Calculated properties

periclase (magnesium oxide), phosphorus-on-oxygen substitution, charge 0, spin 1/2, about D3d symmetry, nucleus: Mg with 5 O at 1.95 to 2.18 Å and 1 P at 2.31 Å, 2.31 Å from the atom with the most spin, mean of 6 alike | PBEsol on HSE06 geometries (remark: the isotropic part lacks core polarization) | isotropic part of the ²⁵Mg hyperfine tensor -3.68 MHz | axial component b of the ²⁵Mg hyperfine tensor (A_∥ = A_iso + 2b) -0.84 MHz